Simulation summary

According to r2SCAN with HSE06 band edges, a niobium-for-zirconium substitution in FO4PZr (C2/c) has an E_ZPL (hole capture, initial charge 0) of 3.75 eV, a lattice relaxation energy for hole capture by the 0 charge state of 1.15 eV, an average phonon energy for hole capture in charge state 0 of 99 meV, a HR factor S, lower limit (h⁺ capture, charge state 0) of 11.6, a classical hole capture barrier from the configuration coordinate diagram (initial charge 0) of 1.47 eV and an emission peak energy for radiative hole capture in charge state 0 of 2.60 eV.